compound & symmetry & method & result \\
\hline
Br$_6$CaCs$_2$V & No. 166 & r²SCAN+U+rVV10 & average electron effective mass 19.00 m₀ \\
Cl$_3$La$_3$O$_6$U & No. 176 & r²SCAN & enthalpy of formation -3.46 eV per atom \\